According to r2SCAN+rVV10, Am1 Cs2 S3 (C2/m) has a total DOS at the Fermi energy calculated with SOC of 0.47 per eV per atom.